Simulation summary

crystal  symmetry  method  mean plasma frequency [eV]
YAgSb2  P4/nmm  r2SCAN, from the Fermi surface  4.49